| Crystal | Symmetry | Functional | Remark | C11 [GPa] | C12 [GPa] | C13 [GPa] | C33 [GPa] | C44 [GPa] |
|---|---|---|---|---|---|---|---|---|
| Cs2CO3 | P63/mmc | DFT (r2SCAN) | elastically unstable | 60.1 | 28.0 | 19.9 | 24.2 | -12.2 |